Calculated properties

MgAg6Bi (No. 187), Cd_{Ag} center (site 2 of 2), 1 of 18 replaced
functional: r²SCAN+SOC
D(E) averaged from about 0.4 eV below to about 0.4 eV above E_F: 0.313 states/eV per atom

Ca2Rh4InSb3 (C222), Cd substituting for Sb (5-fold site), 1 in 9
functional: hybrid DFT (HSE06)
D(E) averaged from about 0.4 eV below to about 0.4 eV above E_F: 0.443 states/eV per atom

Pt2Pd13 (No. 2), neutral V_{Pd} center (site 1 of 7), 30 atoms/cell
functional: DFT (r2SCAN)
D(E) averaged from about 0.4 eV below to about 0.4 eV above E_F: 1.626 states/eV per atom

TiSi4TaC6 (No. 156)
functional: hybrid DFT (HSE06)
D(E) averaged from about 0.4 eV below to about 0.4 eV above E_F: 0.141 states/eV per atom

Cu2Sn (No. 129), Cd_{Sn} center, 1 of 8 replaced
functional: DFT (PBEsol)
D(E) averaged from about 0.4 eV below to about 0.4 eV above E_F: 0.322 states/eV per atom

SrMg6Au4 (No. 187)
functional: WC
D(E) averaged from about 0.4 eV below to about 0.4 eV above E_F: 0.432 states/eV per atom

D022 VAl3, La_{V} center, 1 of 9 replaced
functional: DFT (r2SCAN)
D(E) averaged from about 0.4 eV below to about 0.4 eV above E_F: 0.304 states/eV per atom

Mg2YPd5 (No. 139), Zn_{Mg} center, 1 of 8 replaced
functional: DFT (PBEsol)
D(E) averaged from about 0.4 eV below to about 0.4 eV above E_F: 0.335 states/eV per atom

CaFe2Ni3 (No. 191), neutral Ca_{i} center, 36 atoms/cell
functional: DFT (r2SCAN)
D(E) averaged from about 0.4 eV below to about 0.4 eV above E_F: 0.511 states/eV per atom
spin polarization near the Fermi level: -45.69 %
net spin magnetization integrated over the cell: 43.84 μ_B
largest local spin magnetic moment μ_spin: 3.039 μ_B

Hf2ZrCr2N5 (No. 166), neutral V_{N} center (next to 6 Cr), 40 atoms/cell
functional: DFT (r2SCAN)
D(E) averaged from about 0.4 eV below to about 0.4 eV above E_F: 0.263 states/eV per atom
spin polarization near the Fermi level: -28.57 %
net spin magnetization integrated over the cell: 18.55 μ_B
largest local spin magnetic moment μ_spin: 2.597 μ_B

Ta3MnSe8 (No. 44), Bi_{Se} center (site 4 of 4), 1 of 16 replaced
functional: DFT (PBEsol)
remark: not the ground state
D(E) averaged from about 0.4 eV below to about 0.4 eV above E_F: 0.523 states/eV per atom
spin polarization near the Fermi level: -7.83 %
net spin magnetization integrated over the cell: 5.561 μ_B
largest local spin magnetic moment μ_spin: 3.225 μ_B

ZrCu4Al8 (C2/m)
functional: DFT (PBEsol)
D(E) averaged from about 0.4 eV below to about 0.4 eV above E_F: 0.341 states/eV per atom

Ti4Co7Ge6 (No. 229), Hf_{Ti} center, 1 of 8 replaced
functional: DFT (r2SCAN)
D(E) averaged from about 0.4 eV below to about 0.4 eV above E_F: 0.697 states/eV per atom

AuCu3 (No. 139), neutral V_{Cu} center (site 1 of 2), 32 atoms/cell
functional: r²SCAN+SOC
D(E) averaged from about 0.4 eV below to about 0.4 eV above E_F: 0.296 states/eV per atom

rock-salt HfN, Pt_{Hf} center, 1 of 16 replaced
functional: DFT (PBEsol)
D(E) averaged from about 0.4 eV below to about 0.4 eV above E_F: 0.290 states/eV per atom

Hf5ZrC3N3 (No. 156)
functional: HSE12s
D(E) averaged from about 0.4 eV below to about 0.4 eV above E_F: 0.186 states/eV per atom

ordered Hf0.5Ti0.5Nb3 (No. 65), Ta_{Nb} center (next to 2 Hf, 10 Nb and 2 Ti), 1 of 24 replaced
functional: DFT (PBEsol)
D(E) averaged from about 0.4 eV below to about 0.4 eV above E_F: 1.490 states/eV per atom

Ta2NbB6 (No. 162), Zr_{Ta} center, 1 of 6 replaced
functional: r²SCAN+SOC
D(E) averaged from about 0.4 eV below to about 0.4 eV above E_F: 0.298 states/eV per atom

Ti2PtGe2 (P4/mbm)
functional: BLYP
D(E) averaged from about 0.4 eV below to about 0.4 eV above E_F: 0.743 states/eV per atom

SrHfCu4Al2 (No. 187)
functional: hybrid DFT (HSE06)
D(E) averaged from about 0.4 eV below to about 0.4 eV above E_F: 0.352 states/eV per atom

V3C (Cmcm), Nb substituting for V (15-fold site), 1 in 18
functional: DFT (PBEsol)
D(E) averaged from about 0.4 eV below to about 0.4 eV above E_F: 0.570 states/eV per atom

Hf2Ni12P7 (No. 174), Ta_{Hf} center (15-fold site), 1 of 4 replaced
functional: r²SCAN-L
D(E) averaged from about 0.4 eV below to about 0.4 eV above E_F: 0.468 states/eV per atom

AlB2-type HfB2 (No. 191), neutral B_{i} center, 24 atoms/cell
functional: DFT (PBEsol)
D(E) averaged from about 0.4 eV below to about 0.4 eV above E_F: 0.142 states/eV per atom

BaCuSO (No. 47)
functional: DFT (r2SCAN)
D(E) averaged from about 0.4 eV below to about 0.4 eV above E_F: 0.395 states/eV per atom
Hill-averaged shear modulus G_H: 20.46 GPa
VRH Young's modulus: 56.03 GPa
mixing energy relative to BaCuO2 and BaCuS2 in the P4/mmm structure: 223.3 meV atom⁻¹
Poisson's ratio (Voigt–Reuss–Hill average): 0.369
longitudinal wave speed c_L in a polycrystal: 4.386 km s⁻¹

La2Ir5B4 (No. 69), neutral V_{B} center, 33 atoms/cell
functional: r²SCAN+SOC
D(E) averaged from about 0.4 eV below to about 0.4 eV above E_F: 0.206 states/eV per atom

ordered Ba0.5Ca0.5IrN (No. 115)
functional: hybrid DFT (HSE06)
D(E) averaged from about 0.4 eV below to about 0.4 eV above E_F: 0.209 states/eV per atom

L10 AuCu, W_{Au} center, 1 of 16 replaced
functional: hybrid DFT (HSE06)
D(E) averaged from about 0.4 eV below to about 0.4 eV above E_F: 0.284 states/eV per atom

HfMnPd6 (No. 194), Cr_{Mn} center, with 25% chromium
functional: DFT (r2SCAN)
remark: doubtful: the run may have ended in a false, metastable or unconverged electronic or spin state
D(E) averaged from about 0.4 eV below to about 0.4 eV above E_F: 0.654 states/eV per atom
spin polarization near the Fermi level: 6.23 %
net spin magnetization integrated over the cell: 12.28 μ_B
largest local spin magnetic moment μ_spin: 4.134 μ_B

Y3ZrRh4 (No. 123), neutral V_{Rh} center (8-fold site), 32 atoms/cell
functional: r²SCAN+SOC
D(E) averaged from about 0.4 eV below to about 0.4 eV above E_F: 0.568 states/eV per atom

MnV4PtC2 (No. 71)
functional: DFT (PBEsol)
D(E) averaged from about 0.4 eV below to about 0.4 eV above E_F: 0.636 states/eV per atom
Hill-averaged shear modulus G_H: 136.7 GPa
VRH Young's modulus: 353.1 GPa
Poisson's ratio (Voigt–Reuss–Hill average): 0.292
longitudinal wave speed c_L in a polycrystal: 7.137 km s⁻¹
polycrystalline shear wave velocity: 3.870 km s⁻¹

ordered W2.5Mo0.5Al (No. 115), Sn_{Al} center, 1 of 8 replaced
functional: r²SCAN+SOC
D(E) averaged from about 0.4 eV below to about 0.4 eV above E_F: 0.410 states/eV per atom

Sn3Ge4 (No. 8), neutral V_{Ge} center (site 4 of 8), 42 atoms/cell
functional: DFT (PBEsol)
D(E) averaged from about 0.4 eV below to about 0.4 eV above E_F: 0.197 states/eV per atom